| Formula | Symmetry | Theory | Result |
|---|---|---|---|
| Ca3CrN4 | Pbca | r2SCAN with spin–orbit coupling | valence-band spin-splitting energy 0.00 meV; linear spin-splitting coefficient for holes 0.00 eV Å; spin-splitting energy ΔE (CB) 0.00 meV; spin-splitting coefficient α for conduction electrons 0.00 eV Å |
| Ca2Ni3PtP4 | P-4m2 | r2SCAN meta-GGA | CIELAB lightness L* 77; colour parameter a* 1; yellowness (b*) 17; chroma C* 17 |
| CaNi2As2 | P-3m1 | r2SCAN meta-GGA | mean Bader effective charge QB of Ca 1.39 e; mean Bader effective charge QB of Ni 0.05 e; mean Bader effective charge QB of As -0.75 e |
| Y3TaN4 | Cmmm | r2SCAN meta-GGA | atomic volume 13 Å^3/atom |